crystal & symmetry & system & theory & result & lab value \\
\hline
rock-salt BaSe & Fm-3m & at 0.5 GPa & AM05 & calculated smallest direct gap 2.115 eV & BaSe (NaCl type, Fm-3m) at ambient pressure: smallest direct gap 3.66 eV (single crystal, 2 K, direct gap at X point) \\
fcc palladium & - & - & DFT (PBEsol) & bulk modulus B 205 GPa & bulk modulus 187 GPa (fcc) \\
thallium arsenic selenide & R3m, #160 & under an applied pressure of 1 GPa & DFT (r2SCAN) & relative volume change -4.391 % & - \\
zinc-blende hafnium(IV) carbide & F-43m, #216 & - & SevenNet-0 (machine-learned potential) & isotropic shear modulus μ (Hill approximation) 33.64 GPa; Hill-averaged Young's modulus 94.41 GPa; C$_{11}$ 196.8 GPa; C$_{12}$ 145.3 GPa; C$_{44}$ 40.21 GPa; Poisson's ratio (Hill) 0.403 & HfC (B1 NaCl, Fm-3m): shear modulus 193 GPa; HfC (cubic, Fm-3m): Poisson's ratio 0.18; HfC (rock salt, Fm-3m): Young's modulus 424 GPa \\
Ni3Ga9Si & P63/mmc & - & DFT (PBE) & formation energy -0.13 eV/atom & - \\
Cd$_{2}$PCl & R3m, #160 & (0001) in-plane biaxial strain of +2.4% & DFT (PBEsol) & volume per atom 28.0 Å³ per atom & - \\
ordered Zr$_{0.5}$Ti$_{0.5}$Si$_{2}$ & F222, #22 & - & DFT (PBE) & DOS near E$_{F}$ (about ±0.2 eV) 0.355 states/eV per atom & - \\
ordered In$_{0.5}$Al$_{0.5}$Sb & P-4m2, #115 & under an applied pressure of 2 GPa & GW (G₀W₀@LDA) & calculated smallest direct gap 1.164 eV & - \\
Ga$_{2}$Al$_{2}$BP$_{5}$ & R3m, #160 & -3% [11-20] uniaxial strain & DFT (PBE) & m$_{h}$* (harmonic average over directions) 0.290 m₀; ΔE vs. the undeformed cell 7.396 meV/atom; uniaxial stress σ (positive in tension) -4.185 GPa & - \\
HfZr$_{2}$N$_{3}$ & P2/m, #10 & biaxially strained by +1.5% in the (001) plane, cell otherwise fixed & DFT (PBE) & mean nearest-neighbor separation 2.295 Å; shortest center-to-vertex distance in the N coordination polyhedron 2.273 Å; largest N–ligand distance in the first coordination shell 2.355 Å & - \\
WSiC$_{2}$ & P3m1, #156 & biaxially strained by -3.6% in the (0001) plane, cell otherwise fixed & SevenNet-l3i5 (machine-learned potential) & ΔE vs. the undeformed cell 68.36 meV/atom; average in-plane stress (tensile positive) -28.22 GPa & - \\
CrFeAlSb & P2$_{1}$, #4 & +2% [001] uniaxial strain & DFT (r2SCAN) & maximum local spin moment 2.612 Bohr magnetons & - \\